1. SrAg2O4 (space group Cmmm): r²SCAN magnetization M 0.00 Bohr magnetons per atom
2. tetragonal cadmium germanium diphosphide (space group P-4m2): r²SCAN magnetization M 0.00 Bohr magnetons per atom
3. monoclinic copper dinitrate (space group C2/c): r²SCAN magnetization M 0.00 Bohr magnetons per atom
4. monoclinic SiPS2 (space group P2/m): r²SCAN+rVV10 magnetization M 0.00 Bohr magnetons per atom